{"compound": "gaseous Ta(NtBu)(NEtMe)", "system": "name: (tert-butylimido)(ethylmethylamido)tantalum", "method": "binary-encounter-Bethe (BEB) theory on Hartree-Fock orbitals with an ωB97M-V threshold", "remark": "not checked against measurements; Hartree-Fock's electronic state may differ from DFT's", "total electron-impact ionization cross section at 50 eV [Å²]": 26.5, "total electron-impact ionization cross section at 70 eV [Å²]": 27.9, "total electron-impact ionization cross section at 100 eV [Å²]": 27.0, "total electron-impact ionization cross section at 200 eV [Å²]": 21.4, "total electron-impact ionization cross section at 500 eV [Å²]": 12.5, "total electron-impact ionization cross section at 1000 eV [Å²]": 7.57}
{"compound": "SiPh(OMe)3 adsorbed on amorphous SiO2 with 4.1 F per nm²", "system": "not dissociated, surface concentration 0.69E14 cm-2", "method": "r2SCAN+rVV10", "remark": "one small patch, and a learned potential made the glass; the surface is metastable, as it has a lower form", "deformation energy of the surface [eV]": 0.07, "deformation energy of the adsorbate [eV]": 0.05, "interaction energy of the deformed adsorbate and surface [eV]": -1.00, "nonlocal dispersion term of the adsorption energy [eV]": -0.70}